First-principles data

Within r2SCAN, In2Al5Sb4As3 in R3m is found to have a computed E_g of 0.73 eV.

Cs1 Rb1 S1 in P4₂/mmc was studied in r2SCAN, where its enthalpy of formation equals -1.21 eV/atom.

Within PBEsol, Cd3Pd in I4/mmm is found to have an electron-phonon resistivity at 300 K of 6.9 μΩ cm.

V3S2Se4 in P-3m1 was studied in HSE06+D3(BJ), where its computed E_g equals 0.00 eV.

Within PBEsol, Al3 As2 B1 N2 in Cm (remark: without LO-TO splitting) is found to have a highest Γ-point phonon frequency of 794 cm-1.

Within r2SCAN, C in Fd3̄m (under uniaxial strain of -1% in the [110] direction) is found to have a ΔE vs. the undeformed cell of 2.253 meV per atom and a σ (uniaxial, tension positive) of -12.28 GPa.

Within optPBE-vdW, Ga1 N1 V3 in Cmcm is found to have a volume per atom of 12.1 Å³/atom.

Au2 Ca1 Ga2 Sr1 in P3̄m1 (under uniaxial strain of +0.75% in the [11̄00] direction) was studied in SevenNet-0 (machine-learned potential), where its volume per atom equals 24.0 Å³/atom.

Within HSE06, RuCo2GeSi2 in P4mm is found to have a C13 of 154.9 GPa, a C33 of 346.1 GPa, a C44 of 37.93 GPa, a max. atomic spin moment m_s of 1.167 μB, a Hill-averaged Poisson ratio of 0.376 and a polycrystalline longitudinal sound velocity of 5.996 km/s.

Co3 Ni2 in R3̄m was studied in PBEsol, where its min. optical phonon freq. at Γ (imag. as negative) equals 97.53 cm-1.

Within HSE06, SrMgTl2Cl6 in R-3 (remark: without LO-TO splitting) is found to have a highest Γ-point phonon frequency of 257 cm-1.

Within PBEsol, ordered Ba₀.₅Sr₀.₅O in P4/mmm (remark: doubtful: the cell and its end members may not have kept one structure) is found to have an alloy formation enthalpy from the Fm3̄m parent compounds BaO and SrO of 46.31 meV per atom.

Within PBEsol, ordered Na₁.₇₅Li₀.₂₅Te in P4̄3m is found to have a bulk modulus K of 21 GPa.

Experiment gives unstrained Ba2 La1 O6 Ta1 (phase not stated) a static permittivity of 37.1 (ceramic, microwave frequency). Ba2 La1 O6 Ta1 in C2/m (-2% biaxial strain parallel to (001)) was studied in PBEsol, where its static k value equals 33.7.

Within r2SCAN+SOC, Ag2 K1 Sb1 Se4 in I4̄2m (+1% biaxial strain parallel to (100)) is found to have a computed E_g of 0.42 eV.

Within HSE06+D3(BJ), Mo1 S3 Sn1 Te1 in P3m1 (remark: doubtful) is found to have a density of states within about 0.2 eV of the Fermi energy of 0.217 states/eV per atom.